With HSE06, we obtain for SiBi<sub>4</sub>Te<sub>7</sub> [P-3m1] ((0001)-plane biaxial strain: +0.75%) a calculated band gap E<sub>g</sub> of 0.87 eV. Calculations on Si<sub>2</sub>H<sub>2</sub>Cl<sub>4</sub> [P2<sub>1</sub>/c] (P = 4 GPa) with HISS yield a calculated direct band gap of 6.228 eV. With optPBE-vdW, we obtain for GaAuPdBa [R3m] (fixed BaPdCuGa cell) a N(E) within ~0.2 eV of E<sub>F</sub> of 0.531 states/eV per atom and a mean Fermi velocity ⟨v<sub>F</sub>⟩ of 5.632 10⁵ m/s. With BEEF-vdW, we obtain for Pt<sub>13</sub>Pd<sub>2</sub> [P-1] a N(E) within ~0.4 eV of E<sub>F</sub> of 1.567 states/eV per atom. Calculations on TaMoTiO<sub>6</sub> [P-31c] with SevenNet-0 (machine-learned potential) yield a Voigt–Reuss–Hill shear modulus of 61.30 GPa, a Hill-averaged Young's modulus of 163.5 GPa, a single-crystal elastic constant C11 of 290.2 GPa, a single-crystal elastic constant C12 of 157.0 GPa, a single-crystal elastic constant C13 of 118.7 GPa and a single-crystal elastic constant C33 of 175.3 GPa. Calculations on Sn<sub>2</sub>ZrS<sub>6</sub> [P-31m] with r2SCAN+rVV10 yield a harmonic mean of the directional hole effective masses of 0.770 m0. With HSE06, we obtain for Zn<sub>2</sub>Cd<sub>3</sub>MgS<sub>6</sub> [P3m1] ((11-20)-plane biaxial strain: -1%) a calculated band gap E<sub>g</sub> of 2.52 eV. With PBEsol, we obtain for Sn<sub>3</sub>Pb<sub>4</sub>S<sub>6</sub>Se [Cm] a volume per atom of 25.2 Å3/atom. With PBEsol+SOC, we obtain for OsAc<sub>2</sub>NaSe<sub>6</sub> [Fm-3m] a calculated band gap E<sub>g</sub> of 0.00 eV. With SCAN, we obtain for SrY2Se4 [P2/m] a formation energy from the elements of -2.22 eV atom⁻¹. With r2SCAN+D3(BJ), we obtain for SiF4 [Fdd2] a calculated direct band gap of 8.875 eV. Calculations on Zn<sub>4</sub>RhIrSr<sub>2</sub> [Amm2] with PET-OMAD-S (machine-learned potential) (remark: without LO-TO splitting) yield a highest optical phonon frequency at Γ of 216 1/cm.